First-principles data

According to HSE06 on r2SCAN geometries, a Ga atom (bonded to 4 O; 2.77 Å from the defect) at an O vacancy holding one H (charge +1; as H on metal; the missing O was bonded to 2 Ga and 1 Zn; nearest metals Ga at 1.7 Å, Zn at 1.8 Å, Ga at 2.8 Å, Zn at 3.4 Å and Ga at 3.7 Å) in low-density a-InGaZnO₄ (ρ = 5.24 g/cm³) (remark: such values missed their lab check; a learned potential made the glass; the structure isn't a minimum in HSE06; includes a lasting rearrangement of the glass) has a quadrupole coupling C_Q of ⁷¹Ga of 12.4 MHz.